Simulation summary

Crystal; Case; Method; Remark; Einstein frequency along the stiffest axis (all other atoms fixed) [cm⁻¹]; Second-highest vibrational wavenumber from the single-atom partial Hessian (all other atoms frozen) [cm⁻¹]; Einstein-oscillator wavenumber ν̃_E for one atom vibrating along its axis of smallest force constant in an otherwise rigid lattice [cm⁻¹]
4H-silicon carbide; O interstitial paired with the H interstitial, 4H polytype, charge -1, Cs symmetry, atom: the defect's O, with 1 C and 1 Si as neighbours; r2SCAN meta-GGA; the structure may be metastable in r2SCAN; 1031; 464; 167